Computed values

Task: estimate the PBEsol result for Sc$_{2}$InAlN$_{4}$ [R3m] (remark: without LO-TO splitting).
Answer: highest zone-center phonon frequency 675 cm-1

Q: What does PBEsol give for La$_{2}$NiTe [R$\bar{3}$m] (constrained to the La$_{2}$PtTe lattice) (remark: without LO-TO splitting)?
A: The highest zone-center phonon frequency is 137 cm-1.